First-principles data

LiLuTe2 [R-3m], (11-20) face, 6.3 Å thick by HISS+SOC → E_vac − E_CBM 3.26 eV
InMg2NbRh4 [P4/mmm] by r²SCAN+SOC → density of states within about 0.4 eV of the Fermi energy 0.311 states/eV per atom
Al3Cu2Sc [P6/mmm] by r2SCAN meta-GGA → density of states within about 0.4 eV of the Fermi energy 0.277 states/eV per atom
IrSiTa [Pnma] by GGA-PBEsol → density of states within about 0.4 eV of the Fermi energy 0.314 states/eV per atom
SrCuGaSi2 [I-4m2], neutral C interstitial, 25-atom cell by r2SCAN meta-GGA → density of states within about 0.4 eV of the Fermi energy 0.268 states/eV per atom
BaFeP [P4/nmm], V_Fe^× defect, supercell of 24 atoms by HSE12s → density of states within about 0.4 eV of the Fermi energy 0.473 states/eV per atom
Ru5W [P-62m], (10-10) face, 16.3 Å thick by r2SCAN meta-GGA → average distance from each atom to its closest neighbor 2.634 Å, vertical distance between the film's topmost and bottommost nuclei 14.87 Å, shortest interatomic distance d_min 2.561 Å
BaLaSi2Zn2 [P-3m1], Ga_Zn defect, 1 out of 8 by r²SCAN+SOC → density of states within about 0.4 eV of the Fermi energy 0.456 states/eV per atom
Hf6MnZn5 [Immm], (001) surface, 6.8 Å film by GGA-PBEsol → work function φ 4.45 eV
GaNiRuV [I-4m2], Mn_Ni defect, 1 out of 8 by r2SCAN meta-GGA → lattice parameter a 3.895 Å, c lattice constant 6.685 Å, ⟨d⟩ from the doped site to its 12 NNs 2.628 Å, relative change in volume per atom 0.091 %
CBiO3 [R-3m] by HSE06+D3 → calculated min. direct gap 2.732 eV
BFe2SiY [I4mm], (1 0 0) face, 5.6 Å thick by GGA-PBEsol → density of states within about 0.2 eV of the Fermi energy 0.796 states/eV per atom, maximum spin magnetic moment on a single atom 1.984 μB
diamond cubic Si [Fd-3m], Ir substituting for Si, 1 in 54 by r2SCAN meta-GGA (remark: doubtful: the moment doesn't fit the electron count, so bands are partly filled on this k-mesh) → M_tot per cell 0.750 μB, maximum spin magnetic moment on a single atom 0.128 μB
BiIn2NiPd [P3m1], (11-20) face, 4.5 Å thick by r²SCAN+rVV10 → density of states within about 0.2 eV of the Fermi energy 0.673 states/eV per atom
Al2N4ScY [R3m], (11-20) face, 4.7 Å thick by vdW-DF3-opt1 (remark: doubtful: it includes the strain energy of another functional's geometry) → surface energy 2.59 J/m2
Ti4NbCo5 [P4/mmm] by GGA-PBEsol → spin polarisation near the Fermi level 20.34 %, maximum spin magnetic moment on a single atom 0.837 μB
GeSi5V2W [C2] by MACE-MPA-0 (machine-learned potential) → E_form -0.37 eV per atom
YScN2 [R-3m], neutral N vacancy, 28-atom cell, from the pure elements by r²SCAN+rVV10 → E_form 3.93 eV
ordered Ba0.5Sr0.25Ca0.25S [Cmmm] by GGA-PBEsol → Debye temperature from elastic wave velocities 301.0 K
PtSi, (101) thin film, thickness of about 8 Å, with substitution of the outermost Pt by Ni by r2SCAN meta-GGA → work function φ 4.59 eV
fluorite-type PtSn2 [Fm-3m], Ga substituting for Pt, 1 in 8 by GGA-PBEsol (remark: doubtful) → density of states within about 0.4 eV of the Fermi energy 0.447 states/eV per atom
GaIn2N3 [P-4m2], Sn_In defect (site 3 of 3), 1 out of 16 by r²SCAN+D3(BJ)-ATM → calculated widest band gap in the vicinity of the Fermi level 0.259 eV, calculated occupied-unoccupied gap 0.000 eV
Cu3Ni2Y2 [C2/m] by DFT-LDA → density of states within about 0.2 eV of the Fermi energy 0.577 states/eV per atom
L12 CrPt3 [Pm-3m], Ca substituting for Cr, 1 in 8 by r2SCAN meta-GGA → lattice parameter a 3.918 Å, ⟨d⟩ from the doped site to its 12 NNs 2.834 Å, relative change in volume per atom 1.832 %
ordered Al0.75In1.25O3 [Imm2] by HSE06 hybrid DFT → E_form -1.96 eV per atom
CsCl-type InY, Y_In^× defect, supercell of 32 atoms by r2SCAN meta-GGA → average outward relaxation of the first-neighbor shell around the defect 0.114 Å, maximum host-atom displacement 0.206 Å
AuLa2Rh2 [Cmmm] by HISS → calculated band gap E_g 0.00 eV
Ag3Al6CuSc2 [P-6m2] by PET-OMAD-S (machine-learned potential) → V/N 17.1 Å³ per atom
Al2LaSc [P4/mmm], Zn_Al defect, 25% Zn doping by r2SCAN meta-GGA → lattice parameter a 3.559 Å, c lattice constant 7.272 Å, ⟨d⟩ from the doped site to its 13 NNs 3.235 Å, relative change in volume per atom -1.128 %
V2GaC [P63/mmc], Ge substituting for Ga, 1 in 8 by GGA-PBEsol → density of states within about 0.4 eV of the Fermi energy 0.572 states/eV per atom
ordered HfS1.6Se0.4 [C2/m] by DFT-LDA (remark: doubtful: it includes the strain energy of another functional's geometry) → E_form -1.61 eV per atom
antifluorite Mg2Ge [Fm-3m], Ag substituting for Mg, 1 in 16 by DFT-LDA (remark: doubtful) → M_tot per cell 0.473 μB, maximum spin magnetic moment on a single atom 0.081 μB